First-principles data

Formula & Space group & System & Functional & Remark & Result \\
\hline
Nb$_8$In & I4/mmm, tetragonal & (100)-oriented surface, 19.7 Å thick layer & hybrid DFT (HSE06) & - & density of states N(E) averaged over approximately E$_F$ ± 0.2 eV 0.826 states/eV per atom \\
Ti$_4$NiGe$_3$ & I4/mcm, tetragonal & (101)-oriented surface, 11.0 Å thick layer & hybrid DFT (HSE06) & - & density of states N(E) averaged over approximately E$_F$ ± 0.2 eV 0.374 states/eV per atom; spin polarization P close to the Fermi level 6.33 %; maximum local spin moment 1.182 μB \\
RuCuZn$_2$ & - & (110) surface slab, thickness ≈ 8 Å, Ag substituted for the outermost Cu & DFT (r2SCAN) & - & density of states N(E) averaged over approximately E$_F$ ± 0.2 eV 0.473 states/eV per atom \\
Sc2ZrO & P63/mmc & - & vdW-DF3-opt1 & - & density of states N(E) averaged over approximately E$_F$ ± 0.2 eV 0.829 states/eV per atom \\
Mg$_3$Au$_2$In & P4/mmm, tetragonal & (101)-oriented surface, 9.5 Å thick layer & r2SCAN+D4 & doubtful & density of states N(E) averaged over approximately E$_F$ ± 0.2 eV 0.310 states/eV per atom \\
SrAgIn2Sn & I4mm & (100) surface, 6.9 Å film & WC & - & density of states N(E) averaged over approximately E$_F$ ± 0.2 eV 0.417 states/eV per atom \\
Sc$_2$ZrGa$_2$ & - & (101) surface slab, ~12 Å thick, indexed on the ordered crystal's axes, outermost Ga replaced by Al & hybrid DFT (HSE06) & - & density of states N(E) averaged over approximately E$_F$ ± 0.2 eV 0.677 states/eV per atom \\
Au$_8$Ag$_3$In$_2$ & Cmmm, orthorhombic & (110)-oriented surface, 21.0 Å thick layer & DFT (r2SCAN) & - & density of states N(E) averaged over approximately E$_F$ ± 0.2 eV 0.292 states/eV per atom \\
Zr2CoSi & Pmc21 & - & DFT (PBEsol) & - & density of states N(E) averaged over approximately E$_F$ ± 0.2 eV 1.017 states/eV per atom; Voigt–Reuss–Hill shear modulus 57.10 GPa; Hill Young's modulus E$_H$ 152.2 GPa; polycrystalline Poisson's ratio ν (Hill average) 0.332; aggregate compressional wave velocity V$_P$ 5.841 km/s; transverse sound velocity v$_t$ of the polycrystalline aggregate 2.927 km/s \\
NiAg$_2$Zn$_5$ & I4/mmm, tetragonal & (100)-oriented surface, 8.0 Å thick layer & DFT (PBEsol) & doubtful & density of states N(E) averaged over approximately E$_F$ ± 0.2 eV 0.294 states/eV per atom \\
Sr$_4$Sb$_2$N & - & (100) surface slab, ~10 Å thick, indexed on the ordered crystal's axes, outermost Sb replaced by As & hybrid DFT (HSE06) & - & density of states N(E) averaged over approximately E$_F$ ± 0.2 eV 0.887 states/eV per atom \\
Sc4Pd2AuIn & R-3m & (11-20) surface, 7.1 Å film & hybrid DFT (HSE06) & - & density of states N(E) averaged over approximately E$_F$ ± 0.2 eV 0.655 states/eV per atom \\
Zr$_3$Nb$_2$N$_5$ & C2/m, monoclinic & (110)-oriented surface, 12.0 Å thick layer & WC & - & density of states N(E) averaged over approximately E$_F$ ± 0.2 eV 0.360 states/eV per atom \\
Pd$_8$Sn & I4/mmm, tetragonal & (110)-oriented surface, 5.9 Å thick layer & DFT (PBEsol) & - & density of states N(E) averaged over approximately E$_F$ ± 0.2 eV 1.276 states/eV per atom \\
AuAg$_4$In & P3m1, trigonal & (11-20)-oriented surface, 4.4 Å thick layer & DFT (r2SCAN) & doubtful & density of states N(E) averaged over approximately E$_F$ ± 0.2 eV 0.335 states/eV per atom \\
LaCrAs$_2$ & R-3m, rhombohedral & (11-20)-oriented surface, 8.0 Å thick layer & DFT (r2SCAN) & - & density of states N(E) averaged over approximately E$_F$ ± 0.2 eV 0.302 states/eV per atom; spin polarization P close to the Fermi level 59.81 %; maximum local spin moment 3.388 μB \\
PdAuIn$_2$ & Fm-3m, cubic & (110)-oriented surface, 4.7 Å thick layer & DFT (PBEsol) & doubtful & density of states N(E) averaged over approximately E$_F$ ± 0.2 eV 0.365 states/eV per atom \\
Co3Pt4Ni & I4/mmm & (100) surface, 5.7 Å film & HISS & - & density of states N(E) averaged over approximately E$_F$ ± 0.2 eV 0.300 states/eV per atom; spin polarization P close to the Fermi level -17.58 %; maximum local spin moment 2.690 μB \\
Ca$_3$PtAl$_3$Sn$_2$ & P-62m, hexagonal & (10-10)-oriented surface, 18.8 Å thick layer & hybrid DFT (HSE06) & - & density of states N(E) averaged over approximately E$_F$ ± 0.2 eV 0.362 states/eV per atom \\
Nb$_3$Te$_2$ & I4/mmm, tetragonal & 2D slab, 1 layer thick & r2SCAN+D3(BJ) & - & density of states N(E) averaged over approximately E$_F$ ± 0.2 eV 0.452 states/eV per atom \\
TiWCu & - & (100) surface slab, ~8 Å thick, indexed on the ordered crystal's axes, outermost Cu replaced by Ag & hybrid DFT (HSE06) & - & density of states N(E) averaged over approximately E$_F$ ± 0.2 eV 0.398 states/eV per atom; spin polarization P close to the Fermi level 17.43 %; maximum local spin moment 0.942 μB \\
V$_3$Cu & Cmmm, orthorhombic & (010)-oriented surface, 7.8 Å thick layer & DFT (PBEsol) & - & density of states N(E) averaged over approximately E$_F$ ± 0.2 eV 1.138 states/eV per atom \\
Au$_4$Ag$_3$Al & P4/mmm, tetragonal & (110)-oriented surface, 4.2 Å thick layer & DFT (r2SCAN) & doubtful & density of states N(E) averaged over approximately E$_F$ ± 0.2 eV 0.348 states/eV per atom \\
AgCu$_3$ & - & (110) surface slab, t$_{film}$ ≈ 8 Å, surface ∥ parent {100}_cubic, outermost Ag → Pt & rev-vdW-DF2 & doubtful & density of states N(E) averaged over approximately E$_F$ ± 0.2 eV 0.301 states/eV per atom \\
RhZnSb & F-43m & (110) surface, 17.1 Å film & DFT (LDA) & - & density of states N(E) averaged over approximately E$_F$ ± 0.2 eV 0.606 states/eV per atom \\
SrMgPd$_2$Ga & I-4m2, tetragonal & (100)-oriented surface, 6.3 Å thick layer & DFT (PBEsol) & - & density of states N(E) averaged over approximately E$_F$ ± 0.2 eV 0.494 states/eV per atom \\
Nb5Cr4Fe & P4/mmm & (110) surface, 6.5 Å film & DFT (r2SCAN) & - & density of states N(E) averaged over approximately E$_F$ ± 0.2 eV 0.834 states/eV per atom; spin polarization P close to the Fermi level -28.52 %; maximum local spin moment 2.783 μB \\
NaCl-type YS & - & (001)-oriented surface, 16.4 Å thick layer & DFT (r2SCAN) & - & density of states N(E) averaged over approximately E$_F$ ± 0.2 eV 0.394 states/eV per atom \\
PtZn$_3$ & I4/mmm, tetragonal & - & hybrid DFT (HSE06) & - & density of states N(E) averaged over approximately E$_F$ ± 0.2 eV 0.187 states/eV per atom; Fermi-surface average of v$_F$ 11.61 10⁵ m/s \\
Ag$_2$BrCl$_3$ & Pm, monoclinic & 2D slab, 2L & rVV10 & - & density of states N(E) averaged over approximately E$_F$ ± 0.2 eV 0.746 states/eV per atom \\
Ti$_4$Fe$_2$As$_3$ & - & (010) surface slab, thickness ≈ 11 Å, indexed as {10-10} in the underlying hexagonal cell & DFT (PBEsol) & - & density of states N(E) averaged over approximately E$_F$ ± 0.2 eV 0.902 states/eV per atom; spin polarization P close to the Fermi level -22.73 %; maximum local spin moment 2.342 μB \\
La$_4$Ag$_3$Cu & P4/mmm, tetragonal & (110)-oriented surface, 10.5 Å thick layer & DFT (PBEsol) & doubtful & density of states N(E) averaged over approximately E$_F$ ± 0.2 eV 0.991 states/eV per atom \\